Computed values

crystal & symmetry & case & theory & remark & result \\
\hline
diamond cubic Si & Fd-3m & S on Si's site next to Se on Si's site, net spin 1 μB at charge +1 and 0 μB at charge 0 & HSE06 & depends on the cell's size; such energies were too low in their lab check & photon energy of vertical emission on electron capture at charge +1, if radiative 0.10 eV; E$_{abs}$ for electron photoemission to the conduction band from q = 0 (vertical) 0.13 eV; E$_{em}$^vert (h⁺ capture, initial q = 0) 1.01 eV; E$_{opt}$ (vertical), hole photoionization to the valence band from charge +1 1.04 eV \\
anatase titania & - & cobalt substituting for titanium, spin-polarized, total moment 1 μB at charge state 0 and 2 μB at charge state -1, not the lowest-energy structure but a metastable one at charge state -1 & HSE06 & the same atoms are lower as another defect; a lower electronic state was found; the host also self-traps holes; such energies were too low in their lab check & E$_{em}$^vert (h⁺ capture, initial q = -1) 0.41 eV; E$_{opt}$ (vertical), hole photoionization to the valence band from charge 0 2.41 eV \\
4H-SiC & P63mc & vacancy of Si next to interstitial H, on the hexagonal site of Si, net spin 1 μB at charge 0 and 2 μB at charge -1 & r2SCAN & may be a broken-symmetry spin state; the spin is unsure; such energies were too low in their lab check & photon energy of vertical emission on electron capture at charge 0, if radiative 1.31 eV; E$_{abs}$ for electron photoemission to the conduction band from q = -1 (vertical) 1.81 eV; E$_{em}$^vert (h⁺ capture, initial q = -1) 0.80 eV; E$_{opt}$ (vertical), hole photoionization to the valence band from charge 0 1.30 eV \\
beta-gallia & C2/m & antimony substituting for gallium, gallium site having 6 oxygen neighbours, mean distance 2.00 Å, excess of spin-up over spin-down worth 1 μB at charge +1 and 0 μB at charge 0 & DD-r²SCAN & one charge is never the lowest (negative U); the host also self-traps holes; such values missed their lab check & E$_{em}$^vert (h⁺ capture, initial q = 0) 2.75 eV; E$_{opt}$ (vertical), hole photoionization to the valence band from charge +1 5.29 eV \\
monoclinic InGaZnO$_4$ (indium gallium zinc oxide) & P2/m & zinc-vacancy pair (Zn$_\text{Ga}$–V$_\text{Ga}$), no cation disorder, net spin moment per supercell 4 μB in charge state +2 and 3 μB in charge state +1 & HISS & the same atoms are lower as another defect; such values missed their lab check & photon energy of vertical emission on electron capture at charge +2, if radiative 1.85 eV; E$_{opt}$ (vertical), hole photoionization to the valence band from charge +2 2.20 eV \\
wurtzite AlN & P63mc & Au on Al's site, net spin 3 μB at charge +1 and 2 μB at charge 0 & HISS & such values missed their lab check & photon energy of vertical emission on electron capture at charge +1, if radiative 4.52 eV; E$_{abs}$ for electron photoemission to the conduction band from q = 0 (vertical) 5.66 eV; E$_{em}$^vert (h⁺ capture, initial q = 0) 0.96 eV; E$_{opt}$ (vertical), hole photoionization to the valence band from charge +1 2.10 eV \\
α-aluminium oxide & - & nitrogen substituting for oxygen, total magnetic moment 1 μB for q = +2 and 0 μB for q = +1 & r2SCAN & the spin is unsure; such energies were too low in their lab check & photon energy of vertical emission on electron capture at charge +2, if radiative 5.06 eV; E$_{opt}$ (vertical), hole photoionization to the valence band from charge +2 2.09 eV \\
zincblende gallium(III) arsenide & - & oxygen-vacancy pair (O$_\text{As}$–V$_\text{Ga}$), total magnetic moment 1 μB for q = -1 and 0 μB for q = -2 & HSE06 & such energies were too low in their lab check & photon energy of vertical emission on electron capture at charge -1, if radiative 0.63 eV; E$_{abs}$ for electron photoemission to the conduction band from q = -2 (vertical) 1.00 eV; E$_{em}$^vert (h⁺ capture, initial q = -2) 0.35 eV; E$_{opt}$ (vertical), hole photoionization to the valence band from charge -1 0.73 eV \\
monoclinic zirconium oxide & P2$_1$/c & copper substituting for zirconium, total magnetic moment 1 μB for q = -2 and 0 μB for q = -3 & DD-r²SCAN & such values missed their lab check & photon energy of vertical emission on electron capture at charge -2, if radiative 0.21 eV; E$_{abs}$ for electron photoemission to the conduction band from q = -3 (vertical) 2.42 eV \\
diamond-cubic germanium & - & divacancy (V2) (V$_\text{Ge}$–V$_\text{Ge}$), total magnetic moment 1 μB for q = -1 and 2 μB for q = -2 & HISS & the spin is unsure; such values missed their lab check & photon energy of vertical emission on electron capture at charge -1, if radiative 0.43 eV; E$_{abs}$ for electron photoemission to the conduction band from q = -2 (vertical) 0.64 eV; E$_{em}$^vert (h⁺ capture, initial q = -2) 0.42 eV; E$_{opt}$ (vertical), hole photoionization to the valence band from charge -1 0.63 eV \\
HfZrO4 & Pc & Ta on Hf's site next to interstitial H, net spin 0 μB at charge +2 and 1 μB at charge +1 & HISS & one charge is never the lowest (negative U); the pair isn't bound at some charges; the host also self-traps holes; such values missed their lab check & E$_{em}$^vert (h⁺ capture, initial q = +1) 3.92 eV; E$_{opt}$ (vertical), hole photoionization to the valence band from charge +2 5.98 eV \\
bixbyite indium sesquioxide & - & osmium substituting for indium, 6-coordinate In site, mean In–O bond length 2.19 Å, spin-only moments 2 μB (charge +3) and 3 μB (charge +2), charge +2 in a higher-lying local minimum & DD-r²SCAN & such values missed their lab check & photon energy of vertical emission on electron capture at charge +3, if radiative 1.06 eV; E$_{abs}$ for electron photoemission to the conduction band from q = +2 (vertical) 3.27 eV \\